DFT results

Calculations on an O atom (bonded to 1 Ga and 2 Zn at 1.79 to 1.94 Å) in a-InGaZnO4 (quenched structure 8, no defects) with r²SCAN (remark: such values missed their lab check; a learned potential made the glass; the sign means little, as η is near 1) yield a ¹⁷O C_Q of -3.00 MHz and a quadrupolar asymmetry parameter η_Q of 0.93.